DFT results

crystal & space group & method & remark & formation energy [eV per atom] & observed \\
\hline
BaAuSi$_{2}$P$_{3}$ & #11 & r2SCAN & - & -0.6 & - \\
La$_{2}$O$_{3}$ (lanthanum oxide) & #148 & BEEF-vdW & - & -3.4 & La2O3 (P-3m1): formation enthalpy = -1797 kJ/mol \\
W$_{3}$Te & #223 & r2SCAN & - & 0.9 & - \\
Na$_{2}$YBiTe$_{3}$Se & #6 & PBEsol & - & -1.0 & - \\
ReAlGe & #129 & PET-OMAD-S (machine-learned potential) & - & -0.2 & - \\
Ba$_{2}$Au$_{2}$Ag$_{2}$Sn$_{3}$Ge & #5 & PET-OMat-S (machine-learned potential) & - & -0.5 & - \\
AlO (aluminum monoxide) & #139 & MACE-MPA-0+D3(BJ) (machine-learned potential) & - & -2.5 & - \\
EuIrGe$_{2}$ & #166 & PBEsol & - & -0.7 & - \\
ZrTi$_{2}$S$_{2}$Se$_{4}$ & #5 & rVV10 & - & -1.3 & - \\
MgZr$_{4}$InC$_{2}$ & #187 & LDA & - & -0.6 & - \\
MoAu$_{3}$ & #59 & HSE06 & doubtful & 0.3 & - \\
GaBr$_{2}$I & #194 & MACE-MPA-0 (machine-learned potential) & doubtful: it relaxed to a cell whose proportions differ from the given one's by over 8% & -0.5 & - \\